Calculated properties

Compound  Space group  Case  Method  Remark  Effective mass of electrons [m₀]
rhombohedral CdPb4S2Se3  #166  same cell size and shape as Pb4MgS2Se3  r2SCAN  doubtful  0.24
triclinic CH8N4O4Te  #2  under biaxial strain of -1% in the (100) plane  r2SCAN+rVV10  -  0.94
monoclinic Zn2BaCs2S4  #12  -  PBEsol+U  -  0.30
C6H2Cl2O4  P21/c  +2% biaxial strain in the (001) plane, other dimensions held  rVV10  -  3.60
monoclinic Mo4SSe6Te  #8  -  r2SCAN+D3(BJ)  -  0.71
monoclinic C7H8N4Te  #4  -  rev-vdW-DF2  doubtful  4.61
CsY2TlTe4  P-6m2  +2.4% biaxial strain in the (0001) plane  HSE06  -  0.54
triclinic SnC2N2Se2  #2  -  mBJ  -  1.46
hexagonal BiLiBa  #194  +1.8% shear, axes [0001] and [1-100]  HSE06  doubtful  0.34
rhombohedral RbBrCl2  #166  +2% biaxial strain in (0001), no Poisson relaxation  rSCAN  -  1.09
monoclinic C10H10Br2N2Pd  #12  -  r2SCAN+SOC  doubtful  1.49
orthorhombic dinitrogen oxide (N2O)  #62  at 2 GPa  rev-vdW-DF2  -  1.80
orthorhombic Zr2SrBaO6  #44  uniaxial strain ∥ [100]: -1%  AM05  -  0.69
Cs2KGaF6  Fm-3m  +2% uniaxial strain along [001]  HSE06  -  0.47
monoclinic PdTeO3  #11  -  N12  -  0.71
β-stannous selenide  #63  +2% strain along [001], no Poisson relaxation  LDA  doubtful: the gap is so narrow that the bands may be inverted  0.20
monoclinic C2H4N2S2  #14  -  rVV10  -  1.34
CaPb2Hf3O9  Cmmm  at 1.5 GPa  PBEsol  -  0.55
Al6Ge5  R-3c  -  PBEsol  -  0.19
orthorhombic NKN (KNaNb2O6)  #25  -  AM05  -  0.46
rhombohedral Zr6Ag7F31  #148  uniaxial strain ∥ [11-20]: +1%  HSE06  -  0.72
tetragonal Cu2CsP  #141  -  HSE06  -  0.42
orthorhombic ZrAg3KSe2S2  #35  under biaxial strain of +3% in the (001) plane  r2SCAN  -  0.32
orthorhombic TlK2PO4  #44  under biaxial strain of +0.75% in the (001) plane  HSE06  -  0.95
1T-HfS2  P-3m1  -1% uniaxial strain along [0001]  rev-vdW-DF2  -  0.57
CCl3F3Si  C2/m  at 2 GPa  r2SCAN+D3(BJ)  -  1.66
NaNbO3  Pm-3m  at 8 GPa  PBEsol  doubtful  0.38
triclinic C17H15NS4  #1  -  rVV10  doubtful: the cell isn't fully relaxed  3.21
InAl5P2As4  P3m1  at 1 GPa  MS1  -  0.35
Cd3HgTe4  Pmm2  -  HSE06  -  0.07
trigonal Fr3HCl2  #164  -  HSEsol  -  0.42
monoclinic GaSc4YN6  #10  uniaxial strain ∥ [100]: +3%  PBEsol  doubtful: the gap is so narrow that the bands may be inverted  0.18